With ωB97M-V//r2SCAN+rVV10, we obtain for the reaction OH* + BuSH → SBu* + H2O (BuSH = butanethiol) on amorphous HfO2 with 6.7 OH/nm² (1.19 nm² supercell) (remark: not checked against measurements; one patch of a glass that a learned potential made) an energy change of reaction from isolated reactants to adsorbed products of -1.11 eV, a reaction energy from the separated reactants to the separated products of -0.11 eV and a gaseous product desorption energy of 1.00 eV.
With optB88-vdW//r2SCAN+rVV10, we obtain for the reaction [C3H5O]* + Ru(tmm)(CO)3 → [C3H5O]Ru(tmm)(CO)2* + CO (Ru(tmm)(CO)3 = tricarbonyl(trimethylenemethane)ruthenium) at a full inhibitor layer of acetone (bound by acetone → C3H5O* + ½ H2; 4.4 per nm²) on clean Ru(0001) (1.57 nm² supercell) (remark: not checked against measurements; from a constrained structure, not a true saddle) a TS energy relative to separated reactants of 1.41 eV and an activation barrier relative to the adsorbed state of 2.25 eV.
With transition-state theory on optB88-vdW//r2SCAN+rVV10, we obtain for the reaction Mo(CO)6 → Mo(CO)5* + CO* at a full inhibitor layer of bis(dimethylamino)dimethylsilane (bound by SiMe2(NMe2)2 → SiC4H12N* + C2H6N*; 1.1 per nm²) on bare TiN(100) surface (in-plane cell area 1.78 nm², pressure of the gas 10 Pa) (remark: not checked against measurements; no saddle was found; the products lie above the transition state; with estimated vibrations) a lg(r_f / s⁻¹) per site, reverse reaction excluded, T = 250 °C of 0.9.
With transition-state theory on optB88-vdW//r2SCAN+rVV10, we obtain for the reaction C2H2N3* + H2O → triazole + OH* at a full inhibitor layer of 1,2,4-triazole (bound by triazole → C2H2N3* + ½ H2; 5.4 per nm²) on clean Cu(111) (in-plane cell area 1.48 nm², pressure of the gas 10 Pa) (remark: r2SCAN+rVV10 missed its lab check on layers' densities and losses; an upper limit; from a constrained structure, not a true saddle; with estimated vibrations) a base-10 logarithm of the reactive sticking coefficient, 250 °C of -3.3.